Simulation summary

## Ti3SiC2 [P63/mmc], vacancy-mediated migration of Li, on Si's site, paired with a vacancy of Si
DFT-r2SCAN results
Li magnetic moment in the lowest-energy configuration: 0 Bohr magnetons
ΔV_rel (ground state): 4.3 Å³
minimum Li-Ti distance in the ground state: 2.76 Å
minimum Li-Si distance in the ground state: 2.84 Å